First-principles data

MnP-type PtGe [Pnma]
functional: linear response in r2SCAN
electron-phonon mass enhancement parameter λ at the r2SCAN level: 0.37

Hf3ZrN4 [Pm-3m, cubic]
functional: linear response in r2SCAN
electron-phonon mass enhancement parameter λ at the r2SCAN level: 0.91

Pr2Cu2Sn3 [Cmcm, orthorhombic]
functional: linear response in r2SCAN
electron-phonon mass enhancement parameter λ at the r2SCAN level: 0.26

HoRh2Ge2 [I4/mmm, tetragonal]
functional: linear response in r2SCAN
electron-phonon mass enhancement parameter λ at the r2SCAN level: 0.42